Computed values

- TiVGe (I4/mmm), (0 0 1)-oriented surface, 20.8 Å film: PBEsol+DMFT largest long-lived d-shell local moment in the paramagnetic state 0.403 μB, largest instantaneous d-shell magnetic moment 1.848 μB, effective mass enhancement 1.308
- CrAu₈Ag₂ (P1̄): PBEsol+DMFT (remark: not the ground state) largest long-lived d-shell local moment in the paramagnetic state 4.473 μB, largest instantaneous d-shell magnetic moment 4.536 μB
- Hf₄CoZn (P4/mmm): PBEsol+DMFT largest long-lived d-shell local moment in the paramagnetic state 0.476 μB, largest instantaneous d-shell magnetic moment 1.491 μB, effective mass enhancement 1.418
- cinnabar-type CdTe, point defect Mo_Cd, 1 in 12: PBEsol+DMFT largest long-lived d-shell local moment in the paramagnetic state 2.134 μB, largest instantaneous d-shell magnetic moment 2.519 μB
- W₃MoS₄Se₂Te₂ (P3m1), point defect Mo_Se× (site 2 of 2), 36-atom cell: PBEsol+DMFT largest long-lived d-shell local moment in the paramagnetic state 1.526 μB, largest instantaneous d-shell magnetic moment 2.220 μB
- BaVF₆ (R3̄m), (112̄0)-oriented surface, 7.4 Å film: PBEsol+DMFT largest long-lived d-shell local moment in the paramagnetic state 1.006 μB, largest instantaneous d-shell magnetic moment 1.408 μB, effective mass enhancement 3.453
- FeNiZn2 (P4/mmm): PBEsol+DMFT largest long-lived d-shell local moment in the paramagnetic state 2.026 μB, largest instantaneous d-shell magnetic moment 2.401 μB
- Hf₆FeCo₂N₆ (Fmmm): PBEsol+DMFT largest long-lived d-shell local moment in the paramagnetic state 0.437 μB, largest instantaneous d-shell magnetic moment 1.572 μB, effective mass enhancement 1.875
- Ti2GaN (P63/mmc), Pb substituting for Ti, 1 in 16: PBEsol+DMFT largest long-lived d-shell local moment in the paramagnetic state 0.125 μB, largest instantaneous d-shell magnetic moment 1.562 μB
- NbMnFeAl (F4̄3m), vanadium-on-niobium substitution, 1 in 8: PBEsol+DMFT largest long-lived d-shell local moment in the paramagnetic state 1.501 μB, largest instantaneous d-shell magnetic moment 2.406 μB
- Ba3NiO4 (R-3c), Zn substituting for Ni, 1 in 4: PBEsol+DMFT largest long-lived d-shell local moment in the paramagnetic state 1.892 μB, largest instantaneous d-shell magnetic moment 1.934 μB
- NbFe (Pm3̄m): PBEsol+DMFT largest long-lived d-shell local moment in the paramagnetic state 1.035 μB, largest instantaneous d-shell magnetic moment 1.964 μB, effective mass enhancement 2.605
- H2MnOCl2 (Pnma): PBEsol+DMFT largest long-lived d-shell local moment in the paramagnetic state 4.872 μB, largest instantaneous d-shell magnetic moment 4.885 μB
- Rh₃Cu₅ (R3̄m), point defect Nᵢ×, 32-atom cell: PBEsol+DMFT largest long-lived d-shell local moment in the paramagnetic state 0.176 μB, largest instantaneous d-shell magnetic moment 1.234 μB
- Ir₃Co₂ (R3̄m), (101̄1)-oriented surface, 6.9 Å film: PBEsol+DMFT largest long-lived d-shell local moment in the paramagnetic state 1.214 μB, largest instantaneous d-shell magnetic moment 1.774 μB, effective mass enhancement 2.070
- HfCrP, slab cut parallel to the (001) plane, about 8 Å thick, with Fe for the outermost Hf: PBEsol+DMFT largest long-lived d-shell local moment in the paramagnetic state 2.546 μB, largest instantaneous d-shell magnetic moment 3.116 μB
- HfRuCo₂B (P2/m): PBEsol+DMFT largest long-lived d-shell local moment in the paramagnetic state 0.294 μB, largest instantaneous d-shell magnetic moment 1.444 μB
- NbVI₆ (P3̄1m): PBEsol+DMFT largest long-lived d-shell local moment in the paramagnetic state 2.855 μB, largest instantaneous d-shell magnetic moment 3.051 μB
- cubic FeZrF₆, point defect O_F, 16.7% O: PBEsol+DMFT largest long-lived d-shell local moment in the paramagnetic state 4.770 μB, largest instantaneous d-shell magnetic moment 4.792 μB
- LaY2Fe9 (R-3m): PBEsol+DMFT largest long-lived d-shell local moment in the paramagnetic state 1.873 μB, largest instantaneous d-shell magnetic moment 2.409 μB, effective mass enhancement 3.796
- Mn₂CoGe (F4̄3m): PBEsol+DMFT largest long-lived d-shell local moment in the paramagnetic state 3.315 μB, largest instantaneous d-shell magnetic moment 3.520 μB
- TiTaRuCo (Pmmm): PBEsol+DMFT largest long-lived d-shell local moment in the paramagnetic state 0.868 μB, largest instantaneous d-shell magnetic moment 1.589 μB
- BaSr₂RhO₅ (Immm), (0 1 0)-oriented surface, 8.9 Å film: PBEsol+DMFT largest long-lived d-shell local moment in the paramagnetic state 0.906 μB, largest instantaneous d-shell magnetic moment 1.582 μB
- Sc₂Ti₃Mn₃P₄ (Pmm2): PBEsol+DMFT largest long-lived d-shell local moment in the paramagnetic state 3.264 μB, largest instantaneous d-shell magnetic moment 3.473 μB
- SrRuNiO₆ (P312), (112̄0)-oriented surface, 10.0 Å film: PBEsol+DMFT largest long-lived d-shell local moment in the paramagnetic state 1.247 μB, largest instantaneous d-shell magnetic moment 1.991 μB
- wurtz-stannite Ag₂CdSiS₄, vanadium-on-silver substitution, 1 in 8: PBEsol+DMFT largest long-lived d-shell local moment in the paramagnetic state 3.743 μB, largest instantaneous d-shell magnetic moment 3.810 μB
- VCrPd₆ (P4/mmm), point defect Cd_Pd (next to 4 Cr and 8 Pd), 1 in 24: PBEsol+DMFT largest long-lived d-shell local moment in the paramagnetic state 4.204 μB, largest instantaneous d-shell magnetic moment 4.312 μB
- WRu₄Al₃ (I4/mmm), (1 0 0)-oriented surface, 6.4 Å film: PBEsol+DMFT largest long-lived d-shell local moment in the paramagnetic state 0.112 μB, largest instantaneous d-shell magnetic moment 1.482 μB, effective mass enhancement 1.122
- Ni2SiO4 (Fd-3m): PBEsol+DMFT largest long-lived d-shell local moment in the paramagnetic state 1.876 μB, largest instantaneous d-shell magnetic moment 1.908 μB
- Ca₂CuO₃ (Immm): PBEsol+DMFT largest long-lived d-shell local moment in the paramagnetic state 0.750 μB, largest instantaneous d-shell magnetic moment 0.905 μB
- CrWN₂ (Cm), point defect Mn_Cr, 1 in 8: PBEsol+DMFT largest long-lived d-shell local moment in the paramagnetic state 4.266 μB, largest instantaneous d-shell magnetic moment 4.364 μB
- CaNiPt₃O₈ (R3̄m): PBEsol+DMFT largest long-lived d-shell local moment in the paramagnetic state 1.899 μB, largest instantaneous d-shell magnetic moment 1.927 μB